Q: What does DFT (r2SCAN) give for monoclinic EuP5O14 [P2_1/c]?
A: The first-neighbor distance r(P–O) is 1.46 Å and the first-neighbor distance r(Eu–O) is 2.35 Å.

Task: estimate the DFT (r2SCAN) result for monoclinic Ti4Mn2Ga3C3 [C2/c].
Answer: first-neighbor distance r(Mn–C) 2.06 Å, first-neighbor distance r(Ti–C) 2.08 Å and first-neighbor distance r(Mn–Ga) 2.68 Å

Q: What does DFT (r2SCAN) give for tetragonal V2AuGa [P4/nmm]?
A: The first-neighbor distance r(V–Ga) is 2.67 Å, the shortest V–V distance is 2.68 Å and the first-neighbor distance r(V–Au) is 2.73 Å.

Task: estimate the r2SCAN+rVV10 result for orthorhombic CuHgSBr [Pmma].
Answer: first-neighbor distance r(Cu–S) 2.23 Å, first-neighbor distance r(Hg–S) 2.39 Å and first-neighbor distance r(Cu–Br) 2.43 Å

Task: estimate the DFT (r2SCAN) result for tetragonal La2MnZn3Ge4 [P-4m2].
Answer: first-neighbor distance r(Zn–Ge) 2.47 Å, first-neighbor distance r(Mn–Ge) 2.59 Å and first-neighbor distance r(La–Ge) 3.30 Å

Task: estimate the r2SCAN+U result for cubic Cr3B7O13Br [F-43c].
Answer: first-neighbor distance r(B–O) 1.43 Å, first-neighbor distance r(Cr–O) 2.07 Å and first-neighbor distance r(Cr–Br) 3.04 Å

Task: estimate the DFT (r2SCAN) result for tetragonal Ca2Au7Ga [P-4m2].
Answer: shortest Au–Au distance 2.68 Å, first-neighbor distance r(Au–Ga) 2.77 Å and first-neighbor distance r(Ca–Au) 3.09 Å

Task: estimate the DFT (r2SCAN) result for orthorhombic CuSeF [Pmn2_1].
Answer: first-neighbor distance r(Cu–F) 1.95 Å and first-neighbor distance r(Cu–Se) 2.34 Å